| Compound | Symmetry | Theory | Remark | Result |
|---|---|---|---|---|
| B4 Mo1 Tb1 | Pbam, no. 55 | HSE | 4f levels left out | calculated smallest direct gap 0.57 eV |
| Cu1 Hg2 In1 Se4 | Pmn21, no. 31 | HSE | - | calculated smallest direct gap 0.26 eV; calculated band gap including spin-orbit coupling 0.18 eV |
| Ge1 In2 N4 Zn1 | Pmn21, no. 31 | HSE | - | calculated smallest direct gap 1.74 eV; calculated band gap including spin-orbit coupling 1.74 eV |
| O7 Sc2 Ti2 | Fd-3m, no. 227 | HSE | - | calculated smallest direct gap 4.01 eV |